tetragonal Mo3Ta (P4/mmm, no. 123) was studied in r²SCAN+D3(BJ)-ATM+SOC, where its DOS near E_F (about ±0.4 eV) equals 0.477 states/eV per atom.
tetragonal CuNiRhTa(100) surface (I-4m2, no. 119) (d_slab = 7.6 Å) was studied in HSE12s (remark: doubtful: it includes the strain energy of another functional's geometry), where its surface formation energy equals 2.59 J/m².
Within r2SCAN meta-GGA, substitutional arsenic on the silicon site (As_Si) in tetragonal SiW (P4/nmm, no. 129) (site fraction 1/16) is found to have an a-axis lattice constant of 3.174 Å, a c lattice constant of 5.590 Å, a ⟨d_NN⟩ (dopant site, 14-fold coordination) of 2.817 Å and a change in cell volume per atom of 0.613 %.
Within r2SCAN meta-GGA, the (001) surface of Rh5In6 (Immm) (6.8 Å film) is found to have an electron work function of 4.49 eV.
Within HSE06 hybrid DFT, tetragonal GeIn2S(110) surface (I-42d, no. 122) (d_slab = 8.5 Å) is found to have a calculated E_g (direct) of 1.422 eV.
tetragonal AgAl3(100) surface (P4/nmm, no. 129) (d_slab = 10.1 Å) was studied in r²SCAN+D4, where its DOS near E_F (about ±0.2 eV) equals 0.373 states/eV per atom.
A 2D sheet of orthorhombic S4SnZr (Pmc21, no. 26) (1-layer) was studied in LAK (remark: doubtful: it includes the strain energy of another functional's geometry), where its formation energy from the elements equals -1.07 eV per atom.
orthorhombic CoGe2La(001) surface (Cmcm, no. 63) (d_slab = 6.3 Å) was studied in r2SCAN meta-GGA, where its DOS near E_F (about ±0.2 eV) equals 0.647 states/eV per atom.
Within r2SCAN meta-GGA, a neutral titanium antisite on the ruthenium site (Ti_Ru) (next to 2 Al and 6 Ti) in orthorhombic Al2RhRu3Ti2 (Pmm2, no. 25) (32-atom supercell, referenced to the pure elements) is found to have a formation energy of 1.80 eV.
Within HLE17, Te substituting for Hf in tetragonal SrHfO3 (I4/mcm) (12.5% Te) (remark: doubtful: the cell's symmetry or starting geometry may have kept it from a lower structure) is found to have a calculated widest band gap in the vicinity of the Fermi level of 2.908 eV and a calculated energy gap between occupied and unoccupied states of 2.908 eV. In the lab, undoped SrHfO3 (cubic perovskite, Pm-3m) shows a band gap of 6.1 eV.
Within HSE06 hybrid DFT, a 2D sheet of CaITeTl is found to have a calculated widest band gap in the vicinity of the Fermi level of 2.979 eV and a calculated energy gap between occupied and unoccupied states of 2.979 eV.
Within r²SCAN+rVV10, orthorhombic CdHg2Se5Zn2(100) surface (Imm2, no. 44) (d_slab = 6.2 Å) is found to have a VBM depth below vacuum of 5.39 eV.
Within HSE06 hybrid DFT, orthorhombic CaHfO8Sr5 (Immm, no. 71) (remark: doubtful: it includes the strain energy of another functional's geometry) is found to have an E_mix (ref. Sr6HfO8 and Ca6HfO8, both Fm-3m) of 12.25 meV per atom.
Within AM05, a neutral vacant cobalt site (Va_Co) (15-fold site) in hexagonal Co5Si3 (P63/mcm, no. 193) (in the cobalt-rich limit, using a cell of 32 atoms) (remark: doubtful: it includes the strain energy of another functional's geometry) is found to have a formation energy of 1.01 eV.
Within r²SCAN+D3(BJ)-ATM, Bi substituting for Se in AgIn2PSe2 (I-4m2) (1 in 10) is found to have a total spin moment per cell of 1 μB and a largest local magnetic moment (spin contribution) of 0.299 μB.
Within rev-vdW-DF2, monoclinic CaLa2Ru(100) surface (C2/m, no. 12) (d_slab = 6.3 Å) is found to have an electron work function of 2.72 eV.